DFT results

| compound | symmetry | system | theory | remark | specific surface energy [J/m^2] |
|---|---|---|---|---|---|
| orthorhombic GaAl2P3 | C222_1, No. 20 | (110) face, d_slab = 5.2 Å | DFT-HSE06 | - | 1.09 |
| monoclinic BaScAuS3 | P2_1/m, No. 11 | (010) face, d_slab = 7.8 Å | HISS | doubtful: it includes the strain energy of another functional's geometry | 0.39 |
| tetragonal Sc2MoGa5 | I4mm, No. 107 | (100) face, d_slab = 15.3 Å | DFT-HSE06 | doubtful: it includes the strain energy of another functional's geometry | 1.33 |
| BaPdAg2Ga4 | R-3m | (10-10) surface, 5.1 Å film | r2SCAN+D3(BJ)-ATM | - | 0.86 |
| monoclinic Zr2NiCu | P2_1/m, No. 11 | (001) face, d_slab = 11.9 Å | DFT-HSE06 | doubtful: it includes the strain energy of another functional's geometry | 2.06 |
| IrSiTe | P21/c | (010) surface, 6.3 Å film | DFT-HSE06 | - | 1.46 |
| Y7Pt2Se2 | Imm2 | (010) surface, 7.5 Å film | DFT-r2SCAN | - | 1.48 |
| ZrCoPt2 | I4/mmm | (100) surface, 5.8 Å film | r2SCAN+rVV10 | - | 2.68 |
| Rh5Pt2 | I4/mmm | (100) surface, 4.0 Å film | DFT-HSE06 | doubtful: it includes the strain energy of another functional's geometry | 2.31 |
| monoclinic Ni7Zn3 | C2/m, No. 12 | (100) face, d_slab = 12.4 Å | SevenNet-0 (machine-learned potential) | - | 1.61 |
| tetragonal YAuCuSi2 | I-4m2, No. 119 | (100) face, d_slab = 12.1 Å | DFT-r2SCAN | - | 1.50 |
| trigonal Y2Pt4InAl | P-3m1, No. 164 | (10-10) face, d_slab = 3.8 Å | PET-MAD-S 1.6 (machine-learned potential) | - | 1.91 |
| LaAlGe2 | Cmcm | (001) surface, 4.7 Å film | DFT-HSE06 | doubtful: it includes the strain energy of another functional's geometry | 0.55 |
| LiTlHgTe2 | C2/m | (001) surface, 9.1 Å film | DFT-PBEsol | - | 0.16 |
| TiAuAl | P63/mmc | (11-20) surface, 8.8 Å film | r2SCAN+D3(BJ)+SOC | doubtful: it includes the strain energy of another functional's geometry | 2.11 |
| Ti3In | Pm-3m | (111) surface, 4.7 Å film | DFT-r2SCAN | - | 1.74 |
| orthorhombic BaMg2Au | Cmcm, No. 63 | (001) face, d_slab = 12.6 Å | DFT-HSE06 | doubtful: it includes the strain energy of another functional's geometry | 0.66 |
| hexagonal Ti2PtAl3 | P6_3/mmc, No. 194 | (10-10) face, d_slab = 4.5 Å | MACE-MPA-0 (machine-learned potential) | - | 1.58 |
| trigonal Cs2CeCl6 | P-3m1, No. 164 | (0001) face, d_slab = 18.0 Å | N12-SX | doubtful: it includes the strain energy of another functional's geometry | 0.05 |
| hexagonal Hf4C2SiGe | P-6m2, No. 187 | (11-20) face, d_slab = 8.1 Å | r2SCAN+D3(BJ) | - | 2.55 |
| cubic NbMo | Pm-3m, No. 221 | (110) face, d_slab = 6.8 Å | DFT-r2SCAN | - | 2.83 |
| rhombohedral HfTiNi2Si2 | R3m, No. 160 | (11-20) face, d_slab = 4.0 Å | DFT (LDA) | doubtful: it includes the strain energy of another functional's geometry | 2.50 |
| hexagonal CaY2Cu6 | P6/mmm, No. 191 | (10-10) face, d_slab = 18.8 Å | r2SCAN+SOC | doubtful: it includes the strain energy of another functional's geometry | 1.39 |
| rhombohedral FeCo2Ni | R3m, No. 160 | (11-20) face, d_slab = 7.4 Å | DFT-HSE06 | doubtful: it includes the strain energy of another functional's geometry | 1.89 |
| monoclinic K2PuCl6 | C2/m, No. 12 | (110) face, d_slab = 11.7 Å | LDA+U | doubtful: it includes the strain energy of another functional's geometry | 0.05 |
| tetragonal HfTa4Ir5 | P4/mmm, No. 123 | (110) face, d_slab = 6.1 Å | DFT-HSE06 | doubtful: it includes the strain energy of another functional's geometry | 2.88 |
| Hf2Pt2InSb | I-42d | (110) surface, 6.7 Å film | r2SCAN+D3(BJ) | - | 2.13 |
| La5Zn4Al | P4/mmm | (110) surface, 10.4 Å film | r2SCAN+SOC | - | 0.81 |
| ScFe4As2 | P42/mnm | (100) surface, 10.4 Å film | DFT-r2SCAN | doubtful | 1.47 |
| tetragonal CoPt | P4/nmm, No. 129 | (001) face, d_slab = 14.4 Å | MEAM (force field) | - | 2.23 |
| tetragonal MgAg2Cu | I-4m2, No. 119 | (100) face, d_slab = 7.9 Å | DFT-PBEsol | - | 1.17 |
| tetragonal Rh5Zn4Si | P4/mmm, No. 123 | (110) face, d_slab = 4.2 Å | SevenNet-0 (machine-learned potential) | - | 1.66 |